Simulation summary

Compound; Space group; Case; Method; Mean atomic volume [Å3/atom]
YInCu2O4; R-3m; 2 + 2 superlattice; r2SCAN; 15
LaCu₄In; F4̄3m, no. 216; -; r2SCAN; 17
NbRh₂Al₃; P4/mmm, no. 123; (001) biaxial strain, ε = +2%; OFR2; 14
CuAuCdSiTe4; I-4; -; PBEsol; 29